DFT results

MACE-MPA-0 (machine-learned potential) run on tetragonal CaTiO3 (I4/mcm), -1.5% uniaxial strain along [110] finished: wavenumber of the lowest-lying optical phonon at the Brillouin zone centre (negative if imaginary) = -112.0 cm^-1
GGA-PBEsol run on Ba2BiTaO6 (R-3) finished: calculated density = 8.126 g/cm3, ⟨dNN⟩ = 2.165 Å, lattice parameter a = 6.075 Å, c-axis lattice parameter = 14.59 Å, minimum nearest-neighbour distance for Bi = 2.337 Å